Calculated properties

PET-MAD-S 1.6 (machine-learned potential) run on zirconium aluminum nitride Zr2AlN (space group P63/mmc), +2.4% biaxial strain in the (0001) plane, other dimensions held finished: total energy per atom referenced to zero strain = 18.32 meV per atom, half-trace of the in-plane stress tensor (compression negative) = 7.034 GPa